Calculated properties

Within r²SCAN, CaB4O7 [Pmn21] is found to have a calculated band gap of 7.11 eV.
Within r²SCAN, Nb2KRbO6 [#99] is found to have a formation energy of -2.73 eV per atom.
Within r²SCAN+rVV10, PbC6ClF [#2] is found to have a shear modulus of 50 GPa and a Young's modulus of 125 GPa.
BaGa2O4 [Cccm] was studied in r²SCAN, where its net magnetic moment equals 0.00 μB per atom.
PbSrGeO4 [#19] was studied in r²SCAN, where its volume equals 15.7 Å³ per atom.
Within r²SCAN+rVV10, FeAgCl6 [#2] is found to have a largest atomic moment of 3.96 μB, a magnetisation of 0.00 T and a lead of parallel spins over the best other order of -8 meV per magnetic atom.
LiBC3 [#65] was studied in r²SCAN, where its density equals 2.07 g/cm³, its energy above competing phases equals 48 meV/atom, its cohesive energy equals 6.34 eV/atom and its states at Fermi level equals 0.034 per eV per atom.
LuLiSi [#189] was studied in r²SCAN, where its shear modulus equals 56.9 GPa and its Young's modulus equals 134 GPa.
Within GGA-PBE, Sn3InLiK4 [#9] is found to have a net magnetic moment of 0.00 μB per atom.
Within r²SCAN+rVV10, Li3SbTe3 [#157] is found to have a formation energy of -0.54 eV per atom.
SnLaCsSe4 [#4] was studied in r²SCAN+rVV10, where its formation energy equals -1.43 eV per atom.
MnScO3 [R-3] was studied in r²SCAN+U (remark: the magnetic order is undecided), where its net magnetic moment equals 0.80 μB per atom.
2H-TaS2 [#194] was studied in r²SCAN+rVV10, where its largest atomic moment equals 0.32 μB, its magnetisation equals 0.00 T and its lead of parallel spins over the best other order equals -30 meV per magnetic atom.
TmLiS2 [#166] was studied in GGA-PBE, where its shear modulus equals 30 GPa and its Young's modulus equals 76 GPa.
PbSe [#194] was studied in r²SCAN+rVV10, where its net magnetic moment equals 0.00 μB per atom.
Within r²SCAN, GdTl8Ge [Cmcm] is found to have a volume of 28.7 Å³ per atom.